First-principles data

methylated amorphous SiO2 (a model of SiOCH), with 2.8 Si-CH3 and 1.4 OH per nm², reaction O-H* + Ru(EtCp)2 → O-Ru(EtCp)* + EtCpH (Ru(EtCp)2 = bis(ethylcyclopentadienyl)ruthenium) at a full inhibitor layer of acetic acid (bound by AcOH + OH* → C2H3O2* + H2O; 0.7 per nm²), 1.45 nm² cell, gas at 10 Pa / transition-state theory on r2SCAN+rVV10 (remark: not checked against measurements; one patch of a glass that a learned potential made; the slab may have a lower form; with estimated vibrations) / log10 of the rate constant of desorption of the gaseous product in s⁻¹ (250 °C) 5.4 / log10 of the reaction probability per collision (250 °C) -23.6